wurtzite AlN alloyed with In and Lu at 8.33% and 8.33% of the cation sites, respectively, stress-free, one quasi-random Al40In4Lu4N48 cell
functional: r2SCAN+rVV10
remark: this method missed its lab check
ε∞ perpendicular to c: 4.62
extraordinary component of the high-frequency dielectric tensor, E ∥ c: 4.80

wurtzite AlN alloyed with Mg and Si at 12.5% and 12.5% of the cation sites, respectively, stress-free, one quasi-random Al36Mg6Si6N48 cell
functional: r2SCAN+rVV10
remark: this method missed its lab check
ε∞ perpendicular to c: 4.23
extraordinary component of the high-frequency dielectric tensor, E ∥ c: 4.43

wurtzite Al0.75Sc0.25N with La on 8.33% of the cation sites, stress-free, one quasi-random Al32Sc12La4N48 cell
functional: r2SCAN+rVV10
remark: this method missed its lab check
ε∞ perpendicular to c: 5.28
extraordinary component of the high-frequency dielectric tensor, E ∥ c: 5.42

wurtzite AlN alloyed with Be and Zr at 16.7% and 16.7% of the cation sites, respectively, stress-free, one quasi-random Al32Be8Zr8N48 cell
functional: PBEsol
remark: the same calculation in r2SCAN+rVV10 missed its lab check
ε∞ perpendicular to c: 5.54
extraordinary component of the high-frequency dielectric tensor, E ∥ c: 5.79

wurtzite Zn0.67Mg0.33O doped with 4.17% Sr on the cation sites, stress-free, one quasi-random Zn30Mg16Sr2O48 cell
functional: HSE06
remark: the same calculation in r2SCAN+rVV10 missed its lab check
ε∞ perpendicular to c: 3.33
extraordinary component of the high-frequency dielectric tensor, E ∥ c: 3.38

wurtzite Al0.75Sc0.25N doped with 8.33% Y on the cation sites, (0001) film at 0% biaxial strain, one quasi-random Al32Sc12Y4N48 cell
functional: LDA
remark: the same calculation in r2SCAN+rVV10 missed its lab check
ε∞ perpendicular to c: 5.44
extraordinary component of the high-frequency dielectric tensor, E ∥ c: 5.68

wurtzite GaN with Mg on 25% of the cation sites and Ta on 12.5% of the cation sites, stress-free, one quasi-random Ga30Mg12Ta6N48 cell
functional: HSE06
remark: the same calculation in r2SCAN+rVV10 missed its lab check
ε∞ perpendicular to c: 5.19
extraordinary component of the high-frequency dielectric tensor, E ∥ c: 5.36

Zr-doped wurtzite GaN with Zr on 6.25% of cation sites and charge-compensating vacancies on 2.08% of cation sites, stress-free, one quasi-random Ga44Zr3N48 cell
functional: LDA
remark: the same calculation in r2SCAN+rVV10 missed its lab check
ε∞ perpendicular to c: 5.89
extraordinary component of the high-frequency dielectric tensor, E ∥ c: 6.06

wurtzite AlN doped with 8.33% In on the cation sites, (0001) film at -2% biaxial strain, one quasi-random Al44In4N48 cell
functional: r2SCAN
remark: the same calculation in r2SCAN+rVV10 missed its lab check
ε∞ perpendicular to c: 4.32
extraordinary component of the high-frequency dielectric tensor, E ∥ c: 4.56

wurtzite GaN doped with 8.33% Sc on the cation sites, (0001) film at -1% biaxial strain, one quasi-random Ga44Sc4N48 cell
functional: r2SCAN
remark: the same calculation in r2SCAN+rVV10 missed its lab check
ε∞ perpendicular to c: 5.41
extraordinary component of the high-frequency dielectric tensor, E ∥ c: 5.64

wurtzite GaN doped with 50% Y on the cation sites, stress-free, one quasi-random Ga24Y24N48 cell
functional: r2SCAN+rVV10
remark: this method missed its lab check
ε∞ perpendicular to c: 6.08
extraordinary component of the high-frequency dielectric tensor, E ∥ c: 6.16

wurtzite AlN doped with 16.7% In on the cation sites, (0001) film at -1% biaxial strain, one quasi-random Al40In8N48 cell
functional: PBEsol
remark: the same calculation in r2SCAN+rVV10 missed its lab check
ε∞ perpendicular to c: 4.95
extraordinary component of the high-frequency dielectric tensor, E ∥ c: 5.22